Calculated properties

Formula & Symmetry & Theory & Remark & Volume [Å³/atom] \\
\hline
orthorhombic CdHg$_{3}$S$_{2}$TeSe & Imm2, #44 & PET-OMAD-S (machine-learned potential) & - & 28.3 \\
B4P3As & I-42m & PET-OMat-S (machine-learned potential) & - & 12.3 \\
monoclinic Ca$_{8}$As$_{4}$BrClI$_{2}$ & P2/m, #10 & DFT-PBEsol & doubtful: it relaxed to a cell whose proportions differ from the given one's by over 8% & 28.2 \\
tetragonal SrCaCu$_{4}$O$_{4}$ & I$\bar{4}$m2, #119 & DFT-PBEsol & - & 13.7 \\